formula, symmetry, system, theory, frequency below which phonons contribute 50% of κ_L [cm-1], frequency below which phonons contribute 90% of κ_L [cm-1]
Cu4MnSi2S7, C2, at 300 K, r2SCAN meta-GGA, 33, 59